Calculated properties

formula, space group, system, theory, remark, result
a 2-atom Pd cluster on Cu(111), -, "lowest form found, unreacted with the surface", RPBE, the same calculation in r2SCAN+rVV10 missed its lab check; this method wrongly makes the bulk metal magnetic, formation energy per atom with respect to bulk metal 0.44 eV
amorphous Ga-Zn oxide (Ga:Zn = 1:5), -, "Zn atom (neighbours O at 1.83, 1.93 and 2.02 Å; nearest metal Zn at 2.80 Å; 3.68 Å from the defect) at an O vacancy holding one H (charge 0; as H on metal; the missing O was bonded to 4 Zn; nearest metals Zn at 1.7 Å, Zn at 2.1 Å, Zn at 2.2 Å, Zn at 2.7 Å and Ga at 3.2 Å)", HSE06 on r²SCAN geometries, not checked against measurements; a learned potential made the glass; it may ionize in a larger cell; the isotropic part lacks core polarization; this form is never the stable one in HSE06, isotropic part of the ⁶⁷Zn hyperfine interaction 27.2 MHz; principal ⁶⁷Zn hyperfine coupling constant of smallest magnitude 26.7 MHz; principal ⁶⁷Zn HFCC (middle in magnitude) 26.7 MHz; ⁶⁷Zn hyperfine principal value (largest in magnitude) 28.3 MHz
ordered Hf0.5Zr0.5O2, Pc, "W-for-Hf substitution, spin state with total moment 2 μB for defect charge -2 and 1 μB for defect charge -3", r²SCAN, "one charge is never the lowest (negative U); the host also self-traps holes; from an extrapolated curve; such barriers missed their lab check, and real ones can be far lower", "E_b (Marcus), hole capture, q = -3 1.95 eV"
stepped Mo(110) with a single Mo adatom and a close-packed step having Ni at every second edge position, -, -, PBEsol, "the same calculation in r2SCAN+rVV10 missed its lab check on barriers; the adatom is metastable, as it's lower once it enters or rearranges the surface; the added element's arrangement is assumed", "hop barrier on the terrace at the top of the step 0.700 eV; diffusion barrier for hopping along the lower step edge 0.685 eV; interlayer hopping barrier E_a, upper step edge → lower terrace 1.232 eV; ES barrier for descent by hopping, E_saddle(step) − E_saddle(terrace) 1.062 eV; downhill exchange barrier at the step, from the upper edge 0.182 eV; ESB for descent by exchange (descent transition state relative to terrace transition state) 0.012 eV"
B2La5N6, C2/m, "r²SCAN geometry, b < c < a setting", HSE06, -, "ρλ (constant λ, from direction-averaged σ) 69.0 ×10⁻¹⁶ Ω m²"
the gas-phase dissociative electron attachment e⁻ + iPrOH → iPr + OH⁻, -, parent molecule: isopropanol, B2GP-PLYP-D3(BJ)//ωB97X-D3(BJ), not checked against measurements, reaction threshold energy from thermochemistry at 0 K 2.18 eV
dissociative attachment process e + IrBr2 → Br + IrBr⁻ in the gas phase, -, -, ωB97M-V//ωB97X-D3(BJ), not checked against measurements; a ground state's spin is unsure, reaction threshold energy from thermochemistry at 0 K 1.44 eV
gas-phase dissociative electron attachment e⁻ + CH2FCHF → CHF=CHF + H⁻, -, "parent molecule: 1,2-difluoroethyl radical", PBE0-D3(BJ)//ωB97X-D3(BJ), not checked against measurements, reaction threshold energy from thermochemistry at 0 K 1.11 eV
"germanium-doped tetragonal-phase ZrO2 (P42/nmc), doping level 6.25% of cation sites", -, "epitaxially strained to the (001) plane of the polar phase at +3% biaxial strain, in its own lowest-energy orientation, single Zr30Ge2O64 SQS", r²SCAN+rVV10, "this method missed its lab check; the tetragonal cell is distorted, and is tetragonal only on average", "average clamped static dielectric constant 18.8; zero-frequency out-of-plane permittivity, strain-clamped, with in-plane fourfold axis 20.5; minimum principal static dielectric constant (clamped, constant strain) 14.6; intermediate principal low-frequency dielectric constant at constant strain, ionic plus electronic 20.6; highest principal component of the static clamped-strain permittivity 21.2"
Ru on Ti's site in amorphous TiB2, -, mean over sites, RPBE on r²SCAN geometries, not checked against measurements; a learned potential made the glass; sites were chosen for an easy hop of the host's atom, migration barrier into a neighboring Ti vacancy 1.59 eV
Σ57 (227)[1-10] symmetric tilt grain boundary in CsCl-type RuAl, -, -, PBEsol, not checked against measurements, γ_GB 1.841 J/m²
gaseous PdCp(OH), -, name: (cyclopentadienyl)(hydroxo)palladium, binary-encounter-Bethe (BEB) theory on Hartree-Fock orbitals with an ωB97M-V threshold, not checked against measurements; Hartree-Fock's electronic state may differ from DFT's; a ground state's spin is unsure, total electron-impact ionization cross section at 8 eV 0.0448 Å²; total electron-impact ionization cross section at 10 eV 0.538 Å²; total electron-impact ionization cross section at 12 eV 1.25 Å²; total electron-impact ionization cross section at 15 eV 2.64 Å²; total electron-impact ionization cross section at 20 eV 5.89 Å²; total electron-impact ionization cross section at 30 eV 11.0 Å²